DFT results

Task: estimate the r2SCAN+rVV10 result for the reaction Hf(NEtMe)4 → C12H31HfN4* + H* (by C-H scission; Hf(NEtMe)4 = tetrakis(ethylmethylamido)hafnium) at a full inhibitor layer of butanethiol (bound by BuSH → C4H9S* + ½ H2; 5.7 per nm²), less one molecule per cell, on bare Ru(0001) (1.57 nm² cell).
Answer: Bader charge of the reacting Ru atom at the transition state 0.10 e, Bader charge of the reacting C atom at the transition state -0.17 e and Bader charge of the reacting H atom at the transition state -0.06 e

Task: estimate the r²SCAN result for the Cl_O defect in amorphous InGaZnO₄ with a low mass density of 5.24 g cm⁻³ (Fermi level at the CB minimum, reservoirs ½Cl₂ and ½O₂) (remark: a learned potential made the glass; not checked against measurements; some of its traps are shallow in r2SCAN, and may ionise in a larger cell).
Answer: root-mean-square deviation of the formation energy from its site average, charge -1 0.45 eV

Q: What does r2SCAN+rVV10 give for rock salt GaN with Mg on 25% of the cation sites and Nb on 12.5% of the cation sites (stress-free, one quasi-random Ga30Mg12Nb6N48 cell) (remark: this method missed its lab check)?
A: The ΔE vs. wurtzite (B4) is 386.8 meV per formula unit.

Q: What does CCSD(T)//ωB97X-D3(BJ) give for the gas-phase electron-impact dissociative ionization e + TiHCl₂ → TiHCl⁺ + Cl + 2e (remark: not checked against measurements)?
A: The thermochemical threshold E_th(0 K) is 12.55 eV.

Q: What does HSE06-D3(BJ)//r2SCAN+rVV10 give for a neutral Bi atom on Si's site in H:Si(001)-2×1 (cell area 2.36 nm²) (remark: its electronic state is in doubt; its k-points omit Γ, so the gap may be too wide)?
A: The calculated gap of the thin slab with its surface states (with Bi in the fourth atomic layer (under a dimer row)) is 0.11 eV, the highest occupied level of the slab (with Bi in the fourth atomic layer (under a dimer row), relative to vacuum) is -3.56 eV, the lowest unoccupied level of the slab (with Bi in the fourth atomic layer (under a dimer row), relative to vacuum) is -3.45 eV, the calculated gap of the thin slab with its surface states (with Bi in the sixth atomic layer) is 0.15 eV, the highest occupied level of the slab (with Bi in the sixth atomic layer, relative to vacuum) is -3.64 eV and the lowest unoccupied level of the slab (with Bi in the sixth atomic layer, relative to vacuum) is -3.50 eV.

Task: estimate the LAK ΔSCF on r2SCAN geometries result for a Ga atom (with a share of the trapped electrons; neighbours O at 1.90, 1.92 and 1.97 Å; nearest metal Ga at 2.80 Å; 1.55 Å from the defect) at an O vacancy (charge 0; the missing O was bonded to 2 In and 2 Ga; nearest metals Ga at 1.5 Å, Ga at 1.7 Å, In at 2.3 Å, In at 2.4 Å and Ga at 3.4 Å) in non-crystalline In–Ga–Zn oxide with [In]:[Ga]:[Zn] = 4:1:1 (remark: not checked against measurements; a learned potential made the glass; the structure isn't a minimum in HSE06).
Answer: gallium 2p core-level binding energy minus its mean value in the film without defects -0.21 eV

Task: estimate the r2SCAN on HSE06 geometries result for Al(Hf) in monoclinic hafnium dioxide (charge +1, spin 1, about C1 symmetry, nucleus: O with 3 Hf at 2.05 to 2.15 Å, 4.65 Å from the atom with the most spin) (remark: a lower, rearranged state exists).
Answer: net spin within the atom's Voronoi cell 0.105 electrons

Q: What does r²SCAN give for an In atom (bonded to 5 O and 1 H; to 5 O without the defect; 2.13 Å from the defect) at an O vacancy holding two H (charge 0; as two H on metals; the missing O was bonded to 1 In and 2 Ga; nearest metals Ga at 1.9 Å, Ga at 2.0 Å, In at 2.2 Å, In at 3.2 Å and Ga at 3.2 Å) in amorphous In-Ga oxide (In:Ga = 1:1) (remark: not checked against measurements; a learned potential made the glass; with the core hole its sign may differ)?
A: The initial-state In 1s binding energy relative to the average for indium in the defect-free film is 0.60 eV and the initial-state indium 1s core-electron binding energy minus that of the same atom without the defect is -0.01 eV.

Q: What does r²SCAN give for Oᵢ in 4H-carborundum (4H phase, in the -2 charge state)?
A: The oxygen–carbon separation for the 4th to 6th closest neighbouring carbon atoms is 2.32 angstrom and the bond-stretching force constant k between O and its 4th through 6th closest C atoms is 8.4 eV/Å².

Q: What does r2SCAN+rVV10 give for the removal of one surface atom as Ni(g) on initially clean Ni(111) after adsorption of 9.6 S atoms per nm² (0.62 nm² supercell) (remark: not checked against measurements; a rebuilt layer, which a real surface needn't reach; an upper bound; its electronic state is in doubt)?
A: The removal energy at the easiest site found, with any ligands taken from the surface is 5.05 eV.

Q: What does ωB97M-V/SMD//B3LYP-D4 with 12 explicit outer waters give for the aqueous half-reaction [Co(C3H4N2)(H2O)5]³⁺ + e⁻ ⇌ [Co(C3H4N2)(H2O)5]²⁺ (ligand, in any protonation state: imidazole) (remark: the method's mean absolute error on like measurements is 0.19 V; a ligand is largely a radical, so the oxidation state is only formal; a species may have a lower form)?
A: The standard electrode potential relative to the standard hydrogen electrode (SHE) is 2.10 V.

Task: estimate the r²SCAN result for the Mg_Cu-H_i pair in copper in Fm3̄m (108-site supercell, pair separation 3.09 Å, 3 common host neighbors, H coordinated by 6 Cu) (remark: not checked against measurements).
Answer: binding energy (positive for attraction) 0.009 eV

Task: estimate the HSE06 on r2SCAN geometries result for slip by 1/6[112̄] on the (111) plane in carbon in Fd3̄m (glide set, n-type, free carriers 2×10²⁰ /cm³) (remark: not checked against measurements).
Answer: γ_usf with in-plane atomic positions held fixed and relaxation along the plane normal 6066 mJ/m² and γ-surface energy at the full slip vector, atoms relaxed only perpendicular to the slip plane 323 mJ/m²

Q: What does r2SCAN ΔSCF on r2SCAN+rVV10 geometries give for a P atom (in F4P; bonded to 4 F, and to O of the surface) of reacted PF5 (split into F4HOP (with OH from the slab, with no bond to the surface) and F (on Al)) on hydroxylated α-Al₂O₃(0001) (15.3 bridging OH/nm²) (0.73 nm⁻² coverage) (remark: its lab check passed, but had no case like this; other products may be lower)?
A: The BE(P 2p3/2) relative to E_vac of the surface prior to adsorption (single-line experimental calibration) is 141.28 eV.

Task: estimate the RPBE + a Boltzmann size-effect model result for LiPtGa₂ in Fm3̄m (no grain boundaries, completely diffuse surface scattering, orientation average) (remark: not checked against measurements; its bulk resistivity comes from a calculation that missed its lab check).
Answer: thin-film resistivity at 295 K and 5 nm thickness 21.7 micro-ohm cm, thin-film resistivity at 295 K and 10 nm thickness 16.5 micro-ohm cm, thin-film resistivity at 295 K and 20 nm thickness 13.7 micro-ohm cm and thin-film resistivity at 295 K and 50 nm thickness 12.0 micro-ohm cm

Task: estimate the DD-PBE0 result for hydrogen interstitial defect in a-In-Ga-O, In/Ga = 3/1 (S3 (180-atom structural model)) (remark: a learned potential made the glass; not checked against measurements).
Answer: charge transition level ε(+1/-1) below the CBM using the lowest-energy site of each charge state (-1 state restricted to the hydride) -0.97 eV and trap depth below E_C of the (+1/-1) level, with the energetically preferred site taken for each charge -0.69 eV